Calculated properties

[SevenNet-l3i5 (machine-learned potential)] Pr3CdC (Pm-3m): modulus of rigidity (Hill average) = 30.38 GPa, polycrystalline Young's modulus (Hill) = 79.80 GPa, elastic constant C11 = 129.6 GPa, elastic constant C12 = 42.04 GPa, elastic constant C44 = 23.70 GPa, VRH Poisson's ratio = 0.313